Ge1 Pd1 Sc1(0001) slab in P-62m, No. 189, outermost layer Pd3Ge2, subsurface Sc3Ge and, on the other side, outermost layer Sc3Ge, subsurface Pd3Ge2 | r²SCAN | mean surface excess energy per unit area: 1.88 J/m2 | directionally averaged mean tensile surface stress f: 0.9 N/m
Si, bismuth–zinc defect pair (Bi(Si)–Zn(Si)) | HSE | pair binding energy (Fermi energy at the valence band edge, positive = bound): 0.66 eV | pair binding energy (Fermi energy at mid-gap, positive = bound): 1.27 eV | pair binding energy (Fermi energy at the conduction band edge, positive = bound): 1.28 eV | pair binding energy (neutral pair from neutral constituents, positive = bound): 1.77 eV
Gd0.25Y0.75VO3 in Pnma, No. 62, randomly mixed alloy | r²SCAN+U | alloy formation energy relative to the end members: 0.6 meV/atom | Ω (regular solution model): 0.015 eV per shared site | net spin magnetic moment per atom: 0.05 Bohr magnetons per atom | calculated density: 6.00 g/cm³ | (V − V_Vegard)/V_Vegard: 0.0 %
Fe1 P4 Si4 in P1, No. 1, hydrogen in an interstitial position (H(i)), growth conditions most conducive to defect formation | r²SCAN with HSE06 band edges | energy of defect formation with the Fermi level at the gap centre: 1.04 eV